DFT results

Crystal	Space group	System	Method	d$_{min}$(Ar-Rh) [angstrom]	Distance between the Ar atom and the closest Rh site of the perfect lattice [angstrom]	Ar hop length [angstrom]
Rh	Fm-3m	Ar migration by the interstitial mechanism, at the highest saddle for diffusion in three dimensions, Ar next to 7 Rh	DFT (r2SCAN)	2.14	1.61	1.62